Calculations on Ba substituting for In (Ba_In) in indium gallium zinc oxide (ZnInGaO4) in R3m, #160 (ordered approximant, net defect charge -1 e) with r²SCAN yield an on-site force constant of Ba (softest direction) of 5.5 eV/Å², an on-site force constant of Ba (intermediate direction) of 14.5 eV/Å² and an on-site force constant of Ba (stiffest direction) of 14.5 eV/Å².